{"formula": "Al3P2As", "sg": "C222", "case": "(001) in-plane biaxial strain of +2.4%", "xc": "GFN1-xTB (tight binding)", "strain energy E_s [meV/atom]": 6.899, "mean in-plane stress σ_∥ (positive = tensile) [GPa]": 2.087}
{"formula": "ordered Cd0.5Zn0.5Te", "sg": "P3m1", "case": "(0001) in-plane biaxial strain of -0.8%", "xc": "PET-OMat-S (machine-learned potential)", "strain energy E_s [meV/atom]": 1.041, "mean in-plane stress σ_∥ (positive = tensile) [GPa]": -0.652}
{"formula": "HfZrCSe", "sg": "R3m", "case": "+2.4% (0001) biaxial strain, out-of-plane dimension fixed", "xc": "WC", "strain energy E_s [meV/atom]": 21.64, "mean in-plane stress σ_∥ (positive = tensile) [GPa]": 8.493}
{"formula": "ZrS2", "case": "two-dimensional (2D) nanosheet, under an in-plane biaxial strain of -1.5%", "xc": "DFT-LDA", "strain energy E_s [meV/atom]": 6.023, "average in-plane stress σ_2D (+ tensile, − compressive) [N/m]": -1.554}
{"formula": "ordered Si0.375Ge0.625", "sg": "Pm", "case": "(010) in-plane biaxial strain of -1%", "xc": "PET-MAD-S 1.6 (machine-learned potential)", "strain energy E_s [meV/atom]": 2.134, "mean in-plane stress σ_∥ (positive = tensile) [GPa]": -1.596}
{"formula": "GeSb2Te4", "case": "two-dimensional (2D) nanosheet, +4% uniaxial strain along the shortest lattice vector, other dimensions fixed", "xc": "PET-OMat-S (machine-learned potential)", "strain energy E_s [meV/atom]": 6.581, "in-plane uniaxial stress (+ tensile, − compressive) [N/m]": 2.281}
{"formula": "ordered Mg0.875Zn0.125O", "sg": "P2/m", "case": "(010) in-plane biaxial strain of +3%", "xc": "rigid-ion Morse (force field)", "strain energy E_s [meV/atom]": 17.30, "mean in-plane stress σ_∥ (positive = tensile) [GPa]": 9.365}
{"formula": "K4ZnAsP", "sg": "R3m", "case": "uniaxially strained by +3% along [11-20]", "xc": "MACE-MPA-0 (machine-learned potential)", "strain energy E_s [meV/atom]": 2.250, "uniaxial normal stress (compression negative) [GPa]": 0.657}